Simulation summary

r²SCAN+rVV10 predicts that P4/mmm TiAlN2(001) [rock salt (100)] on P-4m2 HgCdTe2(001) [zincblende (100)] has a shortest distance across the interface of 2.76 Å and an interface dipole of -2.63 eV.

r²SCAN+rVV10 with HSE06 band edges gives hexagonal La(0001) deposited on monoclinic Ba₂ZnO₃(001) (remark: this method failed a lab check: a barrier's change between two metals on one substrate) an n-type Schottky barrier height of 0.17 eV and a p-type Schottky barrier height of 4.30 eV.